Computed values

AlNbCSi [R3m], neutral Si-on-Al antisite, 28-atom cell by r²SCAN -> density of states within about 0.4 eV of the Fermi energy 0.262 states/eV per atom
Pt2Si3 [P63/mmc] by PBE -> density of states within about 0.4 eV of the Fermi energy 0.294 states/eV per atom
Zr3CN [R3c], P substituting for N, 1 in 6 by PBE -> density of states within about 0.4 eV of the Fermi energy 0.612 states/eV per atom
CoNiGe2 [Pmc21], under +2% of biaxial strain in the (100) plane (on the ordered crystal's own axes) by PBE -> density of states within about 0.4 eV of the Fermi energy 0.453 states/eV per atom
rhombohedral C1 Si6 Sn1 [R3m], Bi incorporated on the Sn sublattice, 1 in 4 by optB86b-vdW -> density of states within about 0.4 eV of the Fermi energy 0.170 states/eV per atom
rhombohedral C1 Ge3 Si4 [R3m], under +3% of biaxial strain in the (111) plane by GFN1-xTB (tight binding) -> density of states within about 0.4 eV of the Fermi energy 0.167 states/eV per atom
VMoCo4 [C2/m] by PBE+D2 -> density of states within about 0.4 eV of the Fermi energy 1.295 states/eV per atom, DOS spin polarization near E_F -37.80 %, maximum local spin moment 1.066 Bohr magnetons
hexagonal Co6 Li1 P4 [P-6m2], Te incorporated on the P sublattice (9-fold site), 25% Te by PBEsol -> density of states within about 0.4 eV of the Fermi energy 0.622 states/eV per atom
Hf2Se3Te [P3m1], Cl substituting for Se (site 1 of 3), 1 in 12 by rev-vdW-DF2 -> density of states within about 0.4 eV of the Fermi energy 0.429 states/eV per atom
orthorhombic Al2 Cu1 [Cmcm], neutral Cu vacancy, 36-atom cell by revPBE -> density of states within about 0.4 eV of the Fermi energy 0.336 states/eV per atom
hexagonal Hf1 Se1 Te1 [P-6m2], Sb incorporated on the Hf sublattice (next to 6 Se), under -0.5% of biaxial strain in the (0001) plane, 12.5% Sb by LDA -> density of states within about 0.4 eV of the Fermi energy 0.447 states/eV per atom
monoclinic Ge2 Pd1 Pt3 Si2 [Pm] by LDA (VWN) -> density of states within about 0.4 eV of the Fermi energy 0.271 states/eV per atom
hexagonal S4 V1 W1 [P-6m2], Br incorporated on the S sublattice (next to 3 V), 25% Br by vdW-DF-C09 (remark: doubtful: the average over energy may be far from the value at the Fermi level itself, and can even change the other way) -> density of states within about 0.4 eV of the Fermi energy 0.117 states/eV per atom
cubic Laves phase HfCo2, neutral Co-on-Hf antisite defect, 24-atom cell by PBE -> density of states within about 0.4 eV of the Fermi energy 1.314 states/eV per atom, DOS spin polarization near E_F -43.82 %, total spin magnetic moment of the cell 14.28 Bohr magnetons, maximum local spin moment 1.228 Bohr magnetons
orthorhombic Au2 Cd3 Ni3 [Pmmm] by PBE -> density of states within about 0.4 eV of the Fermi energy 0.599 states/eV per atom
orthorhombic Nb1 O4 W1 [Cmmm], N incorporated on the O sublattice (next to 1 Nb and 2 W), 25% N by PBE -> density of states within about 0.4 eV of the Fermi energy 0.496 states/eV per atom
orthorhombic Si4 Ta1 Ti3 [Pmmm] by r²SCAN -> density of states within about 0.4 eV of the Fermi energy 0.551 states/eV per atom
hexagonal Nb2 P3 Ta1 [P-6m2], Hf incorporated on the Nb sublattice, 1 in 8 by PBE -> density of states within about 0.4 eV of the Fermi energy 0.338 states/eV per atom
In3PSb2 [P3m1], Hg substituting for In (next to 4 Sb), 1 in 12 by r²SCAN -> density of states within about 0.4 eV of the Fermi energy 0.135 states/eV per atom
Hf2TaNbN4 [P3m1] by PBE -> density of states within about 0.4 eV of the Fermi energy 0.272 states/eV per atom
orthorhombic Ni1 Pd1 Si2 [Pmc21], neutral O interstitial defect, 32-atom cell by LDA -> density of states within about 0.4 eV of the Fermi energy 0.289 states/eV per atom
orthorhombic Pd1 Pt3 Si2 [C222] by LDA -> density of states within about 0.4 eV of the Fermi energy 0.309 states/eV per atom
trigonal ordered Ta0.5Nb0.5SiC2 [P3m1] by PW91 -> density of states within about 0.4 eV of the Fermi energy 0.372 states/eV per atom
orthorhombic Co1 Fe3 Ni8 [Pmmm], Al incorporated on the Ni sublattice (site 2 of 5), 6.25% Al by PBEsol -> density of states within about 0.4 eV of the Fermi energy 0.872 states/eV per atom, DOS spin polarization near E_F -53.61 %, total spin magnetic moment of the cell 28.15 Bohr magnetons, maximum local spin moment 2.834 Bohr magnetons
Ta3CN2 [R32], B substituting for N, 1 in 8 by PBE -> density of states within about 0.4 eV of the Fermi energy 0.535 states/eV per atom
tetragonal Ir1 La1 Si3 [I4mm], Al incorporated on the Si sublattice (5-fold site), 16.7% Al by PBE -> density of states within about 0.4 eV of the Fermi energy 0.329 states/eV per atom
trigonal C5 Ge1 Si5 Sn1 [P3m1] by PBEsol -> density of states within about 0.4 eV of the Fermi energy 0.159 states/eV per atom
hexagonal Mo1 S4 V1 [P-6m2], I incorporated on the S sublattice (next to 3 Mo), 1 in 16 by r2SCAN+D3(BJ) -> density of states within about 0.4 eV of the Fermi energy 0.241 states/eV per atom, DOS spin polarization near E_F -40.54 %, total spin magnetic moment of the cell 3.199 Bohr magnetons, maximum local spin moment 0.748 Bohr magnetons
Ti2Ta2C3 [R3m], neutral C vacancy (site 2 of 3), 28-atom cell by PBE (remark: doubtful: the average over energy may be far from the value at the Fermi level itself, and can even change the other way) -> density of states within about 0.4 eV of the Fermi energy 0.573 states/eV per atom
HfSn3Te4S4, sheet by r2SCAN+rVV10 -> density of states within about 0.4 eV of the Fermi energy 0.174 states/eV per atom
monoclinic ordered Hf0.5Ti1.5CN [Pm] by PBE -> density of states within about 0.4 eV of the Fermi energy 0.311 states/eV per atom
Ti5CP4 [C2/m] by PBEsol -> density of states within about 0.4 eV of the Fermi energy 0.549 states/eV per atom